Calculated properties

| crystal | space group | system | theory | remark | result |
|---|---|---|---|---|---|
| Cu(100), with half a layer of Cl in fourfold hollows (c(2×2)) | - | recoil ejection of CuCl from the surface, recoil of 6.222 eV along the outward normal given to the entire CuCl group with the ligands it shares with neighbours, 8 Cu–Cu, 1 Cu–Cl and 3 Cl–Cu surface bonds, Cu 1.66 Å beneath the top atom, cell area 1.01 nm², 0 K, one trajectory | r2SCAN molecular dynamics | - | largest force drawing CuCl back toward the surface 2.41 eV/Å; upward displacement of the CuCl at maximum restoring force 0.710 Å; θ of ejected CuCl (from the normal, on clearing the surface) 20 °; lateral kinetic energy of CuCl as it clears the surface 0.03 eV; E<sub>kin</sub> (rot. + vib.) of the outgoing CuCl as it escapes the surface 0.43 eV; E<sub>kin</sub> of the slab at the instant the ejected CuCl clears the surface 1.05 eV |
| amorphous HfO2 with 6.7 OH per nm², then modified (added HF: 1.7 per nm²) | - | recoil ejection of HfF(OH) from the surface, T = 0 K, supercell area 1.19 nm², outward normal recoil of the whole HfF(OH) species, with its Hf atom 2.06 Å deeper than the topmost atom and 4 Hf–O bonds to the surface | r2SCAN+rVV10 on r2SCAN geometries | not checked against measurements; a learned potential made the glass | neutral HfF(OH) removal energy at frozen geometry 16.25 eV |
| 2H-MoS2 (P63/mmc) with Zr on 12.5% of the Mo sites (2.3×10²¹ cm⁻³) | - | bulk layered crystal, periodic array of neutral dopants, at the undoped r2SCAN+rVV10 lattice, no spin-orbit coupling | TASK on r2SCAN+rVV10 geometries | not checked against measurements | E(lowest split CBM level, doped) − E<sub>CBM</sub>(undoped) 0.062 eV; unfolding weight of the lowest-energy CBM sublevel 42 %; doping-induced shift of the second-lowest level of the split conduction band edge 0.102 eV; unfolding weight of the second CBM sublevel in order of increasing energy 23 %; change in energy on doping of the third-lowest component of the split conduction band edge 0.174 eV; percentage spectral weight of the third-lowest split CBM level 18 % |
| ferroelectric o-phase (Pca21) ZrO<sub>2</sub> (001) layer between two grounded Ti-terminated TiN (111) contacts | - | thickness: 10 cation planes, electrodes: TiN (B1) strained to the film, model: abrupt single-domain, P reference: cubic fluorite | TASK on r2SCAN+rVV10 geometries | the same calculation in r2SCAN+rVV10 missed its lab check; a band edge is near the Fermi level in r2SCAN+rVV10, so carriers may spill into the film; electrons in the film probably pin an interface's barrier; includes any change in the interface's bonding | electron barrier change ΔΦ<sub>n</sub> upon polarization switching (away from the electrode minus toward it) 0.96 eV |
| reaction Rh(hfac)(CO)2* + H* → Rh(CO)2* + Hhfac* on Rh(111) precovered with 7.6 H per nm² | - | 1.57 nm² cell, Hhfac: hexafluoroacetylacetone (enol), hfac: hexafluoroacetylacetonate | optB88-vdW//rev-vdW-DF2 | the same calculation in rev-vdW-DF2 missed its lab check on clean surfaces' barriers; the barrier may be too low, as DFT didn't follow the whole path; DFT didn't follow the whole path | activation energy relative to the separately adsorbed reactants 1.03 eV |
| amorphous Ga-Zn oxide (Ga:Zn = 1:2) | - | Zn atom (bonded to 4 O at 1.91 to 2.13 Å), defect-free, quenched sample 7 | r2SCAN with semicore states | such values missed their lab check; a learned potential made the glass | ⁶⁷Zn C_Q 18.0 MHz |
| layered hexagonal AlN co-doped with 16.7 cat% Mg and 16.7 cat% Ti, held flat | - | epitaxially strained to the (0001) plane of the wurtzite phase at -1% biaxial strain, single Al<sub>32</sub>Mg<sub>8</sub>Ti<sub>8</sub>N<sub>48</sub> SQS | r2SCAN+rVV10 | - | effective number of nearest neighbors of N 3.6; average first-shell bond length of N 1.848 Å |
| C on Si's site with added F near the interface of SiO2 on the polar faces of 4H-SiC | - | 0.8 Å into the 4H-SiC from interface 1, the Si face, (0001), of 4H-SiC against SiO2 | TASK | one site in one model; shallow levels aren't counted | equilibrium defect charge at E<sub>F</sub> − E<sub>V</sub> = 0, referenced to the 4H-SiC valence band 1 e; stable charge state for E<sub>F</sub> at the 4H-SiC conduction band minimum 0.00 e |
| HfS<sub>2</sub> in space group P-3m1 doped to 6.2×10²⁰ cm⁻³ with N on the S sublattice (2.08% of sites) | - | layered bulk, neutral dopants in a periodic supercell, undoped r2SCAN+rVV10 lattice parameters, without SOC | r2SCAN on r2SCAN+rVV10 geometries | the same calculation in HSE06 missed its lab check | theoretical change in E<sub>g</sub> on adding as many holes to the undoped host in jellium 0.023 eV; hole optical mass in the jellium-doped pure host at equal carrier density 0.851 m₀; unscreened plasma energy of the undoped host at the same hole concentration with a jellium background 1.00 eV |
| H-terminated Ge(111) (one H per top Ge atom) with 0.8 HCl per nm² adsorbed | - | periodic surface cell, 1.25 nm² in area | r2SCAN+rVV10 | a rebuilt layer, which a real surface needn't reach | avg. Bader partial charge, added Cl on 1 Ge -0.58 e; mean bonded Cl-Ge interatomic distance, added Cl attached to 1 Ge 2.214 Å |
| Ag3Sn | Pmmn | D0a structure, axes b < c < a, in shear on (010) along [001], other stresses relaxed | r2SCAN meta-GGA | - | minimum acoustic wave modulus ρv_min² (9.6% shear strain) 7.3 GPa |
| In-Ga-Zn oxide (amorphous, 2:3:1 metal atomic ratio) | - | Ga atom (bonded to 5 O; 3.92 Å from the defect) at an O vacancy (charge 0; the missing O was bonded to 2 Ga and 1 Zn; nearest metals Ga at 1.6 Å, Ga at 1.7 Å, Zn at 2.7 Å, Ga at 3.4 Å and Zn at 3.5 Å) | LAK on r2SCAN geometries | such values missed their lab check; a learned potential made the glass | quadrupole interaction constant C_Q of the ⁷¹Ga nucleus -9.4 MHz |
| amorphous In-Ga-Zn oxide (In:Ga:Zn = 2:1:3) | - | Zn atom (bonded to 5 O; 2.55 Å from the defect) at interstitial H (charge -1; as H on metal; nearest metals In at 1.9 Å, In at 2.5 Å, In at 2.5 Å, Zn at 2.5 Å and Ga at 2.7 Å) | r2SCAN meta-GGA | such values missed their lab check; a learned potential made the glass; usually not the lowest form at this charge | ⁶⁷Zn C_Q -27.4 MHz; electric field gradient asymmetry parameter 0.40 |
| Ag | Fm-3m | Ga on Ag's site at the 1/2⟨110⟩ edge dislocation, Burgers vector 1/2⟨110⟩, line along ⟨112⟩, glide plane (111), one defect per 9.9 Å of line | GGA-PBEsol | - | Ga nearest-neighbour distance at the dislocation core 2.67 Å; Löwdin atomic charge of Ga at the dislocation core -1.30 e; separation between the most favourable binding site and the centre of the dislocation core 5.5 Å; percentage excess in Voronoi volume at its preferred site in the pristine core -2.0 % |
| In-Ga-Zn oxide (amorphous, 2:2:1 metal atomic ratio) | - | O atom (neighbours Zn at 1.93 Å (which has 5 O), In at 2.13 Å (5 O), In at 2.23 Å (6 O), In at 2.61 Å (6 O)), sample 8, generated by quenching, no defect introduced, smeared by 1 eV, energy axis anchored to the peak position measured for ZnO | r2SCAN with a full core hole | such values missed their lab check; a learned potential made the glass | O K-edge absorption onset at a cross section of 0.25 Mb 531.21 eV; centroid energy of the O K-edge absorption spectrum between 528 and 548 eV 538.46 eV; O K-edge XANES peak energy (peak 1 of 5) 532.5 eV; hν at the 2nd of 5 O K-edge absorption maxima 534.3 eV; O K-edge absorption peak energy (3rd of 5 peaks) 538.0 eV; X-ray absorption peak energy E<sub>p</sub> (O K edge, 4th of 5 peaks) 543.1 eV |
| hydroxylated α-Al<sub>2</sub>O<sub>3</sub>(1-102) surface with 4.1 terminal and 4.1 bridging OH groups per nm² | - | C atom (bonded to H and 2 C; 3.2 Å above the adsorbate-free surface's top heavy atom) of intact adsorbed pyridine, adsorbed at a surface density of 0.82 × 10¹⁴ per cm² | r2SCAN ΔSCF on r2SCAN+rVV10 geometries | - | C 1s core ionization energy (relative to the vacuum level of the surface with no adsorbate, calibrated using one experimental peak) 290.61 eV |
| TiO<sub>2</sub>(001) (anatase, hydroxylated, terminal OH at 4.7 nm⁻²) | - | adsorbed product of the step O-TiI3* + H2O → O-TiI2(OH)* + HI (earlier: TiI4 binds at O-H and loses I as HI), adsorbed at a surface density of 0.78 × 10¹⁴ per cm² | r2SCAN on r2SCAN+rVV10 geometries | the real surface's full reconstruction is left out; the product may have lower forms | vacuum level (VL) shift due to the adsorbate, referenced to the adsorbate-free surface 0.46 eV |
| Al substituting for Si at the coincidence interface of Pnma NiSi(010) with two sheets of graphene | - | interfacial area of 1.13 nm² per solute, 4:21 surface-cell matching, rotated 12.6°, strains of 2.4% and 1% applied to the graphene | RPBE+D4 | the same calculation in r2SCAN missed its lab check; an idealized interface, with no sites tried inside the graphene | change in ideal work of separation per segregant atom, Rice-Wang thermodynamic model, segregant on the NiSi fracture surface (negative if embrittling) -0.01 eV |
| 1T-HfS2 | P-3m1 | interstitial Ag | r2SCAN+rVV10 | - | shortest Ag–S separation, defect charge +1 2.63 Å |
| W(110) (clean surface) | - | C atom (bonded to H, 2 C and Ru; C-C 1.44 to 1.47 Å, C-Ru 2.24 Å) of intact adsorbed (benzene)(1,3-cyclohexadiene)ruthenium, adsorbed at a surface density of 0.88 × 10¹⁴ per cm² | RPBE ΔSCF on r2SCAN+rVV10 geometries | not checked against measurements; partly dissociated, with a bond stretched by over 18% | core-level C 1s binding-energy shift (relative to C bonded to H, 2 C and Ru in gaseous Ru(C6H6)(chd), 1.42, 1.43 and 2.13 Å from its heavy neighbours, after adding the adsorbate-free surface's work function) -0.61 eV |
| Mo(110) (clean) | - | band of the C-H stretch of CH3 bonded to three Mo (one mode per cell) at the reacting site before the step Me* → CH2* + H* (earlier: Me is adsorbed alone), computational cell 1.1 nm² in area | GGA-PBEsol | - | bond length averaged over the stretching bonds 1.127 Å |
| wurtzite GaN | P63mc | In on Ga's site next to interstitial Be, charge +2, Cs symmetry, atom: the defect's Be, with 3 N and 5 Ga as neighbours | r2SCAN meta-GGA | - | ω<sub>E</sub> (stiffest axis, all other atoms clamped) 787 cm-1; second-highest vibrational wavenumber from the single-atom partial Hessian (all other atoms frozen) 722 cm-1; Einstein wavenumber along the softest principal axis (all other atoms fixed) 499 cm-1 |
| amorphous InGaZnO<sub>4</sub> surface model (OH coverage = 6.9 nm⁻²) | - | band of the bend of OH bonded to two Zn (the lower in wavenumber of 2 such; one mode per cell) at the reacting site after the step O-H* + O-ZnEt* → (O)2Zn* + C2H6 (earlier: ZnEt2 binds at O-H and loses Et as C2H6), computational cell 1.2 nm² in area | rev-vdW-DF2 | not checked against measurements; one small patch, and a learned potential made the glass; the product may have lower forms; less sure, as it couples to atoms that were held | IR intensity per cell with the field normal to the surface 2.5 km/mol |
| diamond cubic Si | - | Se<sub>Si</sub>–Au<sub>Si</sub> center, total spin moment of 1 μB in the 0 charge state and 0 μB in the -1 charge state | HISS | such values missed their lab check | reorganisation energy λ for q = 0, starting at the q = -1 equilibrium geometry 0.16 eV; dimensionless Huang–Rhys coupling constant S for the defect relaxing in charge state 0 from its charge -1 geometry 9.6; effective phonon frequency ħΩ for charge state 0 in the 0/-1 configuration coordinate diagram 17 meV; reorganisation energy λ for q = -1, starting at the q = 0 equilibrium geometry 0.14 eV; dimensionless Huang–Rhys coupling constant S for the defect relaxing in charge state -1 from its charge 0 geometry 9.0; effective phonon frequency ħΩ for charge state -1 in the 0/-1 configuration coordinate diagram 16 meV |
| zircon (ZrSiO<sub>4</sub>) | - | Y<sub>Zr</sub>–P<sub>Si</sub> center, charge 0, C2v symmetry, local vibrational mode: the only one | RPBE at r2SCAN's lattice | its lab check passed, but had no case like this; may lie within the host's longitudinal optical band | harmonic frequency 1112 cm-1 |
| interstitial F at the Al-terminated θ-CuAl<sub>2</sub>(001)/N-terminated WC-type TaN(0001) coincidence interface | - | one solute atom per 1.08 nm², with TaN strained 0.1% and -3.7% to fit a 3:15 surface-cell match at 15° rotation | GGA-PBEsol | the same calculation in r2SCAN missed its lab check; an idealized interface, with no sites tried inside the TaN; it's nearly two separate defects in one place; the fracture surfaces are metastable; the conductor would break within itself first | change in ideal work of separation per segregant atom, Rice-Wang thermodynamic model, segregant on the TaN fracture surface (negative if embrittling) -1.43 eV |
| Ta(NH3)Cp2 adsorbed on N-terminated ε-TaN(10-11) | - | - | optB88-vdW//rev-vdW-DF2 | the same calculation in rev-vdW-DF2 missed its lab check | formation energy relative to Ta(s), CH<sub>4</sub>(g), NH<sub>3</sub>(g) and H<sub>2</sub>(g) 7.33 eV |
| In-Zn-O in the amorphous phase (In:Zn at. ratio 5:1) | - | In atom (bonded to 5 O; to 6 O without the defect; 2.47 Å from the defect) at an O vacancy holding one H (charge +1; as H on metal; the missing O was bonded to 2 In and 1 Zn; nearest metals Zn at 1.9 Å, In at 2.2 Å, In at 2.5 Å, Zn at 3.2 Å and In at 3.2 Å) | HSE06 on r2SCAN geometries | such values missed their lab check, which had only other elements; a learned potential made the glass | ¹¹⁵In quadrupole coupling C_Q (eQV_zz/h) -292 MHz |
| amorphous SiO2 with one OH group to six Si (modelled as Si36O75H6) | - | reaction Si-O + HBr → Si-Br + H-O of one molecule with one Si-O bond, at one 1.61 Å bond picked as typical, with the attacked Si bonded to 4 O, and the leaving O to 2 Si at an angle of 156° to the bond | transition-state theory on r2SCAN+rVV10 | not checked against measurements; the glass is a bond-switching model; no tunnelling or back reaction | log10 of the pre-exponential factor in s⁻¹ at 900 °C, including the zero-point contribution 11.7 |
| reaction Ni(iPr-amd)2* → Ni(iPr-amd)* + iPr-amd* on Ni/Si-terminated NiSi(111) precovered with 2.6 H per nm² | - | 1.54 nm² cell, iPr-amd: N,N'-diisopropylacetamidinate | harmonic transition-state theory on RPBE//rev-vdW-DF2 | the layer rearranges into a higher form than its reference, and a lower one may exist; may be too fast, as any rise to the separated fragments isn't counted | log10(k<sub>1</sub>/s⁻¹), forward step, T = 200 °C 12.6; log10(k<sub>1</sub>/s⁻¹), forward step, T = 300 °C 12.6; log10(k<sub>1</sub>/s⁻¹), forward step, T = 400 °C 12.6; log10 γ (reaction probability per gas-phase collision with the surface, no blocking by the layer, 300 °C) -10.3 |
| one Sn adatom on adsorbate-free wurtzite ZnO(10-10) | - | - | GGA-PBEsol | the same calculation in r2SCAN+rVV10 missed its lab check on metal adatoms; the adatom is metastable, as it's lower once it enters or rearranges the surface | adsorption energy relative to the free atom (negative = bound) -2.672 eV |
| zinc-blende AlAs | - | O<sub>As</sub>–Be<sub>Al</sub> center, charge state 0, C_3v symmetry | HSE06 at r2SCAN's lattice | - | mean O–Al distance over 3 neighbors of the defect O atom in a 64-site cell with one k-point 1.927 Å; mean Be–As distance over 3 neighbors of the defect Be atom in a 64-site cell with one k-point 2.213 Å |